First-principles data

## BiSb3S6 (P21/m)
PBEsol results
lattice parameter a: 11.30 Å
b: 3.867 Å
cell parameter along the c axis: 11.40 Å
ρ_calc: 5.243 g/cm^3
mean nearest-neighbour distance: 2.581 Å
lattice angle β of the conventional cell: 102.8 °

## Cd5HgSSe5 (R3, rhombohedral), neutral H in an interstitial position (H(i)), periodic cell with 24 atoms
r2SCANh results
remark: doubtful
M_tot per cell: 0.500 μ_B
largest local spin magnetic moment μ_spin: 0.124 μ_B

## Ba3Mg2As4 (C2/m, monoclinic)
PBEsol+D3(BJ) results
remark: doubtful: it includes the strain energy of another functional's geometry
heat of formation: -0.99 eV/atom

## NbRhAu (I4mm), (110) surface, 11.9 Å film
PBEsol results
surface energy γ: 1.74 J/m^2

## Ga-III(110), 10.0 Å thick film
HSE06 results
computed VBM–CBM gap: 0.00 eV
observed: bulk Ga (Cmce): band gap 0 eV (a metal, no gap)

## GdGa2 (P6/mmm)
HSEsol results
near-Fermi-level density of states (DOS, window half-width ≈ 0.2 eV): 0.326 states/eV per atom
spin polarisation in the vicinity of the Fermi level: -7.67 %
largest local spin magnetic moment μ_spin: 7.181 μ_B

## HfZr2N (R-3m), C substituting for N, 1 in 7
PBEsol results
substitution energy E_sub: 1.94 eV

## BaPt4Al4, (101) slab, approximately 8 Å thick, indexed in the unit cell of the ordered structure
HISS+SOC results
computed VBM–CBM gap: 0.00 eV